Calculated properties

| Formula | Space group | Case | Theory | Barrier for electrons from GaN by HSE06 [eV] | Barrier for holes from GaN by HSE06 [eV] | Limiting barrier from GaN by HSE06 [eV] |
|---|---|---|---|---|---|---|
| CaGdGaHfO6 | Pc | (010) surface, against: GaN | band alignment (HSE06, as a correction to r2SCAN) | 2.12 | 1.25 | 1.25 |